First-principles data

BH2 adsorbed on Rh(111) already carrying 7.0 Cl adatoms per square nanometre, supercell area of 1.01 nm²
functional: r²SCAN+rVV10//rev-vdW-DF2
remark: the same calculation in rev-vdW-DF2 missed its lab check on clean surfaces; the slab's lower magnetic state isn't used
ΔEf [BH3(g)/H2(g) reference]: -1.68 eV
change in adsorbate binding energy from the clean surface (positive = weakened, negative = strengthened): 0.85 eV

amorphous Si3N4 with surface densities of 4.3 NH2 and 4.3 NH per nm², WOCl4 adsorbed, surface cell area 1.16 nm²
functional: transition-state theory on HSE06-D3(BJ)//r²SCAN+rVV10
remark: not checked against measurements; includes a surface proton's move; one patch of a glass that a learned potential made; the slab has a lower form
activation energy of non-dissociative desorption at 250 °C (Arrhenius): 2.19 eV
log10 of the rate constant for non-dissociative desorption in s⁻¹ at 150 °C: -7.6
log10 of the rate constant for non-dissociative desorption in s⁻¹ at 250 °C: -2.6
log10 of the rate constant for non-dissociative desorption in s⁻¹ at 350 °C: 0.8
log10 of the rate constant for non-dissociative desorption in s⁻¹ at 450 °C: 3.2

HfCl4 adsorbed on TiN(111), with a full layer of O in the places of the next N, coverage 1.08 per nm², intact
functional: RPA@PBEsol//r²SCAN+rVV10
remark: not checked against measurements; an idealized termination; at best metastable, as a reacted form is lower in r2SCAN+rVV10
adsorbate binding energy Eb (more negative = stronger binding): -0.43 eV

substitutional N on an O site near the amorphous Al2O3/amorphous InGaZn4O7 interface, z = 6.4 Å into amorphous InGaZn4O7, with z = 0 at interface 1
functional: TASK
remark: one site in one model; the glass itself may hold the carrier; includes a wider rearrangement of the stack; the same calculation in HSE06 missed its lab check
defect level (+3/+2) above EV of a-InGaZn4O7: 0.65 eV
defect level (+2/+1) above EV of a-InGaZn4O7: 0.59 eV
defect level (+2/-1) above EV of a-InGaZn4O7: 0.49 eV
defect level (+1/-1) above EV of a-InGaZn4O7: 0.44 eV

breaking of the Si-C bond by H2O attack on Si(OSiH3)(OH)2-CH3 (a molecular model of low-k organosilicate) in aqueous media, associative route in pure H₂O, 3 explicit waters in addition to the reactants
functional: PBE0-D3(BJ)/SMD//B3LYP-D4
remark: this method missed its lab check
ΔG(separated reactants → reactant complex) at 25 °C: 8.8 kJ/mol
free energy of intermediate 1 (adduct) at 25 °C with respect to the separated reactants: 100.4 kJ/mol
Gibbs free energy change from the isolated reactants to the second transition state (involving 2 H transfers) at 25 °C: 104.5 kJ/mol
second-intermediate free energy referenced to the free reactants (adduct, 25 °C): 62.0 kJ/mol
Gibbs energy of the third transition state relative to the separated reactants (Si-C breaks and 2 H transfers, 25 °C): 193.4 kJ/mol
ΔG of the product complex vs. separated reactants (25 °C): -72.5 kJ/mol

wz-AlN with a cation-site B concentration of 4.17%, (0001) film, biaxial strain ε = +1%, one Al46B2N48 quasirandom cell, lowest-lying unconstrained +P to −P path found, 48 f.u.
functional: DFT (PBEsol)
remark: not checked against measurements
ferroelectric switching barrier: 80.7 meV per formula unit

reaction NH3* + Cl* → NH2* + HCl* on the Ni/Si-terminated NiSi(111) surface
functional: harmonic transition-state theory on rev-vdW-DF2
remark: this method missed its lab check on barriers
log10 of the forward rate constant in site⁻¹ s⁻¹ at 200 °C and unit coverages: 0.4
log10 of the forward rate constant in site⁻¹ s⁻¹ at 300 °C and unit coverages: 2.8
log10 of the forward rate constant in site⁻¹ s⁻¹ at 400 °C and unit coverages: 4.6
log₁₀(k_−1/s⁻¹), reverse step, per site with θ = 1 for each reacting adsorbate, T = 300 °C: 12.2

β-Ga2O3 (space group C2/m), Ni on Ga's site, charge -1, spin 1, on the Ga site with 6 O at a mean 2.00 Å, about Cs symmetry, nucleus: Ga with 4 O at 1.80 to 1.88 Å, 3.35 Å from the atom with the most spin, mean of 2 alike
functional: PBEsol on HSE06 geometries
remark: the isotropic part lacks core polarization
Fermi contact term for ⁶⁹Ga: 13.1 MHz
⁶⁹Ga anisotropic hyperfine parameter b (A∥ = a + 2b): 0.95 MHz

NbP (niobium phosphide) (space group #109), isolated [110] wire in vacuum, 0.66 nm in diameter,, 10 atoms per unit cell, composition Nb5P5
functional: PBEsol on rescaled r²SCAN geometries
remark: partly reconstructed from the ideal cut
density of states at the Fermi level: 0.495 states/(eV atom)

gaseous TaCl(NH2), name: amidochlorotantalum
functional: binary-encounter-Bethe (BEB) theory on Hartree-Fock orbitals with an ωB97M-V threshold
remark: not checked against measurements; Hartree-Fock's electronic state may differ from DFT's; a ground state's spin is unsure; spin-contaminated
electron collisional ionisation rate coefficient in a Maxwellian plasma with kT_e = 2 eV: 7.8e-16 m³/s
electron collisional ionisation rate coefficient in a Maxwellian plasma with kT_e = 3 eV: 4.5e-15 m³/s
electron collisional ionisation rate coefficient in a Maxwellian plasma with kT_e = 5 eV: 2.2e-14 m³/s
electron collisional ionisation rate coefficient in a Maxwellian plasma with kT_e = 10 eV: 9.3e-14 m³/s

Zn(C2H5)2···HN(CH3)2 reactant complex on the gas-phase protonolysis pathway to Zn(N(CH3)2)(C2H5) + C2H6, total electron spin 0
functional: ωB97X-D3(BJ)
distance between the Zn and C atoms whose bond is broken in the reaction: 1.99 angstrom
Mayer bond order for the zinc–carbon bond that undergoes cleavage in the reaction: 0.95
distance between the H and N atoms whose bond is broken in the reaction: 1.01 angstrom
Mayer bond order for the hydrogen–nitrogen bond that undergoes cleavage in the reaction: 0.96
Zn–N distance (bond formed in the reaction): 2.28 angstrom
Mayer bond order of the new Zn–N bond made by the reaction: 0.21

Cu(110) slab, initially bare, with Br surface coverage of 16.7 atoms per square nanometre, 0.72 nm² supercell
functional: r²SCAN+rVV10
remark: a rebuilt layer, which a real surface needn't reach
Bader charge state (average net charge) of newly added Br attached to 3 Cu: -0.44 e
d(Br-Cu), mean for added Br bonded to 3 Cu: 2.521 angstrom

CH3NH2 adsorbed on Si-terminated ZrSi2(021) (axes c < a < b)
functional: rev-vdW-DF2
remark: this method missed its lab check
adsorption energy ΔE_ads (exothermic negative): -1.07 eV
E_form (ref. CH4(g), NH3(g), H2(g)): -0.04 eV

InGaZnO4 (amorphous, low density, 4.75 g/cm³), O atom (of a hydroxyl; neighbours Ga at 1.89 Å (which has 4 O), Zn at 2.02 Å (4 O); H at 0.966 Å; 0.97 Å from the defect) at an O vacancy holding two H (charge +2; as one H on metal and a hydroxyl; the missing O was bonded to 2 In and 1 Zn; nearest metals In at 2.0 Å, Zn at 2.5 Å, Zn at 2.8 Å, Zn at 3.7 Å and Ga at 4.0 Å)
functional: DFT (r2SCAN)
remark: such values missed their lab check; a learned potential made the glass; includes a lasting rearrangement of the glass
nuclear quadrupole coupling constant C_Q of ¹⁷O: -7.06 MHz
EFG tensor asymmetry: 0.67

first-order saddle point on the gas-phase protolysis pathway from SiHCl3 + (CH3)3CNH2 to SiCl3NHC(CH3)3 + H2, reaction path with 2S+1 = 1
functional: ωB97X-D3(BJ)
H···H distance (forming bond): 1.05 angstrom
Mayer BO (H-H, forming): 0.44

TiSi2 (titanium disilicide) (space group #70), substitutional Re impurity at the Ti site (Re_Ti), a < b < c axis setting
functional: DFT (PBEsol)
remark: not checked against measurements
defect formation energy relative to the lowest-energy Re site at the Ti-rich limit where a native defect becomes spontaneous: 0.00 eV
defect formation energy relative to the lowest-energy Re site at the Si-rich limit where a native defect becomes spontaneous: 0.00 eV
formation energy relative to the most stable Re site, at the midpoint of the chemical potential range: 0.00 eV

Nb2N (diniobium nitride) (space group #162), substitutional Al impurity at the N site (Al_N), energetically preferred inequivalent site, rich-limit μ set by the bulk elements or by vacancies forming spontaneously, secondary compounds excluded
functional: DFT (r2SCAN)
remark: not checked against measurements
Al impurity formation energy in the Nb-rich limit, referenced to bulk Al: 3.40 eV
Al impurity formation energy in the N-rich limit, referenced to bulk Al: 6.55 eV

near-interface C dangling bond backed by three Si, Al2O3 on 4H-SiC(0001), in the 4H-SiC, 1.0 Å away from interface 2 with Al2O3, C face (000-1)
functional: DFT (r2SCAN)
remark: one site in one model; the same calculation in HSE06 failed its lab check
(0/-1) charge transition level above the VBM of 4H-SiC: 1.02 eV

an isolated pair of neutral V and Pd atoms, lowest electronic state found, spin-unrestricted
functional: scalar-relativistic r²SCAN
⟨S²⟩(R = 0.25 Å): 0.75
⟨S²⟩(R = 0.3 Å): 0.76
⟨S²⟩(R = 0.35 Å): 0.76
⟨S²⟩(R = 0.4 Å): 0.75
⟨S²⟩(R = 0.45 Å): 0.75
⟨S²⟩(R = 0.5 Å): 0.75

single adatom of Ta at a step of type A (square microfacet) on Ru(0001)
functional: transition-state theory on r²SCAN+rVV10 with PBEsol's prefactor
remark: this method missed its lab check on barriers; the slab's magnetism may be an artefact; the prefactor is assumed, and may be tenfold off
step-down rate per path via exchange with a step-edge atom at 25 °C: 6.2e+07 s⁻¹
step-down rate per path via exchange with a step-edge atom at 100 °C: 5e+08 s⁻¹
step-down rate per path via exchange with a step-edge atom at 250 °C: 5.5e+09 s⁻¹
step-down rate per path via exchange with a step-edge atom at 400 °C: 2.1e+10 s⁻¹

SiO2-covered Si(001) (model #3), Si atom (bonded to 1 H at 1.50 Å and 4 O at 1.68 to 1.76 Å; bonded to the added H; 3.2 Å into the amorphous SiO2 from the interface) at interstitial H (charge -1; 4.5 Å into the amorphous SiO2 from the interface) in a stack
functional: HSE06 ΔSCF
remark: atoms' shifts narrowly missed their lab check; one small model of the interface; the frozen core made Si's shifts 12% too large in test molecules; includes this model's interface dipole
binding-energy shift of the Si 2p photoemission line from its mean position in the defect-free Si interior: 1.70 eV

Mo (molybdenum) (space group #229), bound vacancy–chlorine pair, vacancies in thermal equilibrium, Cl2 partial pressure of 1 bar, neglecting compound formation
functional: r²SCAN+rVV10 on rescaled r²SCAN geometries
remark: not checked against measurements
common logarithm of the equilibrium Cl-to-host atom ratio in solid solution at 100 °C: -44.7
common logarithm of the equilibrium Cl-to-host atom ratio in solid solution at 400 °C: -26.3
common logarithm of the equilibrium Cl-to-host atom ratio in solid solution at 800 °C: -17.8

wz-AlN with a cation-site Ga concentration of 33.3%, cell and ions relaxed to zero stress, single Al32Ga16N48 SQS cell
functional: r²SCAN+rVV10
c-axis longitudinal acoustic velocity with piezoelectric stiffening: 9.86 km/s

interstitial Cu in a-C:H (36 at.% H), defect charge 0, energetically preferred site of each cell, arithmetic mean over cells
functional: HSE06 on r²SCAN geometries
remark: not checked against measurements; the glass is a bond-switching model; the glass settled further in some cells
solution energy relative to a free Cu atom: -1.34 eV